Computed values

At the r²SCAN level, an O atom (bonded to 2 In and 1 Zn at 1.88 to 2.08 Å) in amorphous InGaZnO4 of low density (5.24 g/cm³) (defect-free, quenched sample 8) (remark: such values missed their lab check; a learned potential made the glass) shows a C_Q(¹⁷O) of 5.48 MHz and a η (EFG) of 0.87.